{"formula": "CaTh(PO4)2", "sg": "P21", "case": "ion: Mn2+, site: Ca", "xc": "r2SCAN+U, scaled to measurement", "E_em(Mn²⁺) from r²SCAN+U [eV]": 2.22}
{"formula": "Mg4Zr5", "sg": "P63mc, No. 186", "xc": "r2SCAN", "heat of formation [eV/atom]": 0.0}
{"formula": "(101)-oriented Be15Al2Si15P32 surface", "sg": "P-4, No. 81", "xc": "r2SCAN", "surface energy [J m-2]": 1.2}
{"formula": "CuMg2AlS4", "sg": "Pmn21, No. 31", "xc": "r2SCAN", "mean atomic volume [Å³/atom]": 21}
{"formula": "BiSnNb2S4", "sg": "P3m1, No. 156", "xc": "r2SCAN+rVV10", "computed band-gap energy [eV]": 0.0}
{"formula": "boron nitride (BN)", "sg": "P63/mmc, No. 194", "xc": "r2SCAN", "theoretical density [g/cc]": 2.21, "cohesive energy of the solid [eV/atom]": 6.87, "experiment": "density = 2.25 g/cm³ (layered, graphite-like), cohesive energy = 6.6 eV per atom (hexagonal)"}
{"formula": "Ca3HfZn10", "sg": "Immm, No. 71", "case": "neutral V_Hf, Hf-rich limit", "xc": "r2SCAN", "E_f [eV]": 0.9}
{"formula": "WAs2O7", "sg": "P21/c, No. 14", "xc": "r2SCAN+U", "theoretical density [g/cc]": 4.48, "energy relative to competing phases [meV atom⁻¹]": 72}